First-principles data

CuAu₂(0001) in P3̄m1, 19.8 Å film by GGA-PBEsol => workfunction 4.98 eV
MgZnO2 in R3m, (11-20) surface, 4.8 Å film by r²SCAN (remark: doubtful: it includes the strain energy of another functional's geometry) => E_surf 1.42 J/m²
Nb₃Ti₇Si₆ in P6̄2m, Ta substituting for Ti (Ta_Ti) (8-fold site), 14.3% Ta by SCAN => density of states within about 0.4 eV of the Fermi energy 0.758 states/eV per atom
GaSe, neutral Ga vacancy (V_Ga) in a sheet, 32-atom cell by GGA-PBEsol => thickness t measured between outermost atomic centres 3.907 Å, avg. 1NN radial relaxation around the defect (+ outward, − inward) -0.366 Å, greatest distance moved by any host atom 0.849 Å
Al₂InP₂As(100) in Imm2, 8.0 Å film by GGA-PBE => electron affinity 4.00 eV
SnNbS₄ in P3m1, neutral Sn self-interstitial (Snᵢ), 24-atom cell by r2SCAN+D3(BJ) => density of states within about 0.4 eV of the Fermi energy 0.292 states/eV per atom
CrNi3 in I4/mmm, (100) surface, 5.2 Å film by GGA-PBEsol (remark: not the ground state) => density of states within about 0.2 eV of the Fermi energy 1.505 states/eV per atom, spin polarisation in the vicinity of the Fermi level 28.94 %, highest spin moment of any atom 2.593 μB
ZrCuTlN₂ in P4̄m2 by GGA-PBEsol => unit cell dimension a 3.799 Å, lattice parameter c 6.104 Å
Al₂Sc₂YN₅ in R3m by r²SCAN => unit cell dimension a 3.126 Å, lattice parameter c 38.26 Å
HgLiNa in P6̄m2, neutral Hg vacancy (V_Hg), 36-atom cell, from the pure elements by GGA-PBE => energy of formation 0.80 eV
NiRuTi₂Si₂ in R3̄m, neutral Ru-on-Si antisite defect (Ru_Si), 24-atom cell, from the pure elements by LDA => energy of formation 1.13 eV
Al₃Hf₄ in Cmmm, Cd substituting for Al (Cd_Al), 1 in 12 by GGA-PBEsol => unit cell dimension a 5.330 Å, unit-cell parameter b 9.213 Å, lattice parameter c 5.348 Å, average distance from the impurity site to the 12 nearest atoms 2.939 Å, volumetric strain based on volume per atom 0.552 %
HfSiO4 in Fmmm by TPSS => conduction-band effective mass 0.79 m_0
C40 TaGe₂(0001), 6.7 Å film by GGA-PBE (remark: doubtful: it includes the strain energy of another functional's geometry) => E_surf 1.73 J/m²
wurtzite MgO in P63mc, neutral Mg interstitial, 36-atom cell by GGA-PBEsol (remark: doubtful: the result may have an error that comes from the set-up or the analysis) => greatest distance moved by any host atom 1.867 Å
zinc-blende SnC in F-43m, (110) surface, 5.3 Å film, hydrogen-capped by r²SCAN => E_vac − E_VBM 4.83 eV
4H-Ge(0001), 6.7 Å film, hydrogen-capped by rSCAN => theoretical E_gap 1.04 eV
Ni₂HfSb(101̄0) in P6₃/mmc, 11.0 Å film by GGA-PBE => E_surf 1.96 J/m²
BN in P6̄m2, neutral N vacancy (V_N) (site 1 of 2), 36-atom cell by LDA => total spin magnetic moment of the cell 0.906 μB, highest spin moment of any atom 0.229 μB
FeIrAl2 in Fm-3m, (110) surface, 8.3 Å film by vdW-DF-cx => density of states within about 0.2 eV of the Fermi energy 0.900 states/eV per atom, spin polarisation in the vicinity of the Fermi level -44.46 %, highest spin moment of any atom 2.143 μB
Ta₂ZrC₃(001) in Immm, 9.6 Å film by GGA-PBE => E_surf 3.66 J/m²
Sn₄Pd(110) in Ccce, 8.6 Å film by GGA-PBE => mean nearest-neighbour distance 2.742 Å, vertical distance between the film's topmost and bottommost nuclei 7.434 Å, shortest interatomic distance d_min 2.717 Å
InCo₂Zr₂(100) in P4/mbm, 7.1 Å film by GGA-PBEsol => E_surf 1.96 J/m²
ZrHf₃Sr₄O₁₂ in P4/m by GGA-PBE => V/N 14.0 Å³/atom
TiTaC₂(110) in P4/mmm, 6.6 Å film by PET-OMAD-S (machine-learned potential) => E_surf 1.88 J/m²
α-SnO, 2D form, 4 layers by PBE+D3 => E_vac − E_VBM 4.18 eV [observed: SnO (P4/nmm): ionisation energy = 4.65 eV (film, p-type, measured in air, photoelectron spectroscopy in air)]
SnAl₂Zn₃O₈ in Cm, Pb substituting for Al (Pb_Al) (site 2 of 2), 1 in 4 by r²SCAN => unit cell dimension a 17.32 Å, unit-cell parameter b 3.250 Å, lattice parameter c 5.709 Å, average distance from the impurity site to the 5 nearest atoms 2.191 Å, volumetric strain based on volume per atom 6.778 %
CuTi₂(001) in I4/mmm, 21.2 Å film by r²SCAN => E_surf 2.81 J/m²
m-HfO₂(001), 10.6 Å film by GGA-PBE => E_vac − E_VBM 7.14 eV
IrNbTa₂ in Fm3̄m by PET-OMAD-S (machine-learned potential) => V/N 16.5 Å³/atom
Ba2CaMoO6 in Fm-3m, (110) surface, 11.8 Å film by SevenNet-l3i5 (machine-learned potential) => E_surf 0.81 J/m²
VS₂ in P3̄m1, 2D form, 1 layer by PBE+D3(BJ) => density of states within about 0.2 eV of the Fermi energy 0.782 states/eV per atom